{"compound": "low-density amorphous InGaZnO4 (4.75 g/cm³)", "system": "Zn atom (bonded to 4 O; 2.61 Å from the defect) at interstitial H (charge +1; as a hydroxyl; nearest metals Zn at 2.5 Å, In at 2.6 Å, Ga at 2.6 Å, Zn at 2.6 Å and Zn at 2.8 Å)", "method": "r2SCAN meta-GGA", "remark": "not checked against measurements; a learned potential made the glass; includes a lasting rearrangement of the glass; without the cell's charged background, about 0.2 eV higher per unit of positive charge; with the core hole its sign may differ", "Zn 1s BE shift (initial state only) vs. mean Zn BE of the defect-free film [eV]": 0.32, "Zn 1s binding energy shift in the initial-state approximation, relative to the same atom without the defect [eV]": -0.18}
{"compound": "amorphous ternary oxide containing indium and zinc in a mole ratio of 1 to 3", "system": "Zn atom (bonded to 4 O; 3.07 Å from the defect) at interstitial H (charge -1; as H on metal; nearest metals Zn at 1.7 Å, Zn at 1.7 Å, Zn at 2.9 Å, In at 2.9 Å and Zn at 3.1 Å)", "method": "r2SCAN meta-GGA", "remark": "not checked against measurements; a learned potential made the glass; usually not the lowest form at this charge; without the cell's charged background, about 0.2 eV higher per unit of positive charge; with the core hole its sign may differ", "Zn 1s BE shift (initial state only) vs. mean Zn BE of the defect-free film [eV]": -0.17, "Zn 1s binding energy shift in the initial-state approximation, relative to the same atom without the defect [eV]": -0.02}
{"compound": "amorphous In-Ga-Zn oxide (In:Ga:Zn = 2:1:2)", "system": "Zn atom (bonded to 3 O; 3.65 Å from the defect) at interstitial H (charge +1; as a hydroxyl; nearest metals In at 2.6 Å, Zn at 2.7 Å, In at 2.7 Å, In at 2.7 Å and In at 2.8 Å)", "method": "r2SCAN meta-GGA", "remark": "not checked against measurements; a learned potential made the glass; without the cell's charged background, about 0.2 eV higher per unit of positive charge; with the core hole its sign may differ", "Zn 1s BE shift (initial state only) vs. mean Zn BE of the defect-free film [eV]": 0.30, "Zn 1s binding energy shift in the initial-state approximation, relative to the same atom without the defect [eV]": 0.05}
{"compound": "amorphous multicomponent oxide with In, Ga and Zn cations in a mole ratio of 3:1:2", "system": "Zn atom (bonded to 4 O; 3.12 Å from the defect) at interstitial H (charge -1; as H on metal; nearest metals Zn at 1.8 Å, In at 1.9 Å, In at 2.8 Å, Zn at 3.1 Å and Ga at 3.3 Å)", "method": "r2SCAN meta-GGA", "remark": "not checked against measurements; a learned potential made the glass; usually not the lowest form at this charge; without the cell's charged background, about 0.2 eV higher per unit of positive charge; with the core hole its sign may differ", "Zn 1s BE shift (initial state only) vs. mean Zn BE of the defect-free film [eV]": -0.13, "Zn 1s binding energy shift in the initial-state approximation, relative to the same atom without the defect [eV]": -0.01}